First-principles data

According to LDA, HfV4C3 (P63/mmc, no. 194) (at 7.5 GPa) has a D(E) averaged from about 0.4 eV below to about 0.4 eV above EF of 0.679 states/eV per atom.
According to AM05, SrSiP (R3, no. 146) (remark: doubtful: the average over energy may be far from the value at the Fermi level itself, and can even change the other way) has a D(E) averaged from about 0.4 eV below to about 0.4 eV above EF of 0.403 states/eV per atom.
According to LDA, Co2Ni5Al7 (P2/m, no. 10) (ε_biax = +1.2% in the (010) plane) has a D(E) averaged from about 0.4 eV below to about 0.4 eV above EF of 0.487 states/eV per atom, a strain-induced change in total energy of 2.068 meV atom⁻¹ and an avg. in-plane stress (+ = tension) of 2.856 GPa.
According to PBE, TaNb3W4Mo4 (Cm) (+3% uniaxial strain along [100], other dimensions held) (remark: doubtful: the k-mesh, or the interpolation on it, may be too coarse) has a D(E) averaged from about 0.4 eV below to about 0.4 eV above EF of 0.593 states/eV per atom.
At the r2SCAN level, NbMoCN (P3m1, no. 156) (ordering with P3m1 symmetry, 25% of pairs unlike) shows a D(E) averaged from about 0.4 eV below to about 0.4 eV above EF of 0.318 states/eV per atom.
At the PBE level, Hf3NbO8 (P-4m2) (+1% biaxial strain in the (001) plane) (remark: doubtful: the average over energy may be far from the value at the Fermi level itself, and can even change the other way) shows a D(E) averaged from about 0.4 eV below to about 0.4 eV above EF of 0.257 states/eV per atom.
According to LDA, delta-molybdenum mononitride (P63mc, no. 186) has a D(E) averaged from about 0.4 eV below to about 0.4 eV above EF of 0.397 states/eV per atom.
According to LDA, Ba3TaPb2O9 (P4/mmm, no. 123) has a D(E) averaged from about 0.4 eV below to about 0.4 eV above EF of 0.067 states/eV per atom.
According to LDA, Cu2SSe (P3m1) (+0.75% uniaxial strain along [0001]) has a D(E) averaged from about 0.4 eV below to about 0.4 eV above EF of 0.351 states/eV per atom.
According to PBE, Pt2Hg2O7 (Fd-3m, no. 227) (+2% [001] uniaxial strain) (remark: doubtful) has a D(E) averaged from about 0.4 eV below to about 0.4 eV above EF of 0.505 states/eV per atom.
According to PBE, MgCo3Ni3Sn6 (Cmm2, no. 35) (ε_biax = -1.6% in the (001) plane) has a D(E) averaged from about 0.4 eV below to about 0.4 eV above EF of 0.574 states/eV per atom, a near-EF spin polarization of -5.77 % and a largest on-site spin moment of 0.601 μ_B.
According to PBE, TiTa5Al2C4 (P3m1, no. 156) has a D(E) averaged from about 0.4 eV below to about 0.4 eV above EF of 0.276 states/eV per atom.